At the r²SCAN+rVV10 level, monoclinic Mg$_{34}$SiTe$_{36}$ (space group Pm) shows a crystal density of 3.81 g/cm3, a formation energy with respect to competing phases of 25 meV per atom and an atomisation energy per atom of 3.17 eV/atom.

According to r²SCAN+rVV10, trigonal Bi$_{6}$Hf$_{9}$Te$_{16}$ (space group P-3) has a crystal density of 8.14 g/cm3, a formation energy with respect to competing phases of 45 meV per atom, an atomisation energy per atom of 4.46 eV/atom and an electronic DOS g(E$_{F}$) of 0.28 per eV per atom.